Calculated properties

With HSE06, we obtain for ThB4O8 (C2/c, no. 15) a theoretical band gap Eg of 6.95 eV.

With r2SCAN, we obtain for the (011) surface of Ca4Ga6O12(O2) (Cmc21) a γ_surf of 1.15 J/m^2.

Calculations on Ac2Sn2O7 (Fd-3m, no. 227) with r2SCAN yield a clamped-ion permittivity ε∞ computed with the r2SCAN functional of 4.12.

Calculations on MgSi2O5 (Pbcn) with PBE0 yield a theoretical min. direct gap of 7.23 eV, a density ρ of 3.00 g cm⁻³ and an energy relative to competing phases of 127 meV atom⁻¹.

With r2SCAN, we obtain for TaNbIr (I4mm, no. 107) a theoretical band gap Eg of 0.00 eV.

With r2SCAN, we obtain for Mn3Co2Te (Cmcm, no. 63) a ΔHf of -0.17 eV/atom.

With a hydrogen-like model (on r²SCAN+rVV10's band mass), we obtain for a La_{Zn} center in Zn2InNbN4 (Pmn21, no. 31) (remark: a hydrogen-like estimate) a HSE06 trap depth of the deepest defect level, relative to the nearest band edge of 0.07 eV and a HSE06 lanthanum donor ionization energy of 0.07 eV.

Calculations on PbMgTeO6 (P-31c, no. 163) with r2SCAN yield a density ρ of 7.12 g cm⁻³, an energy relative to competing phases of 46 meV atom⁻¹ and a cohesive energy Ec of 4.15 eV/atom.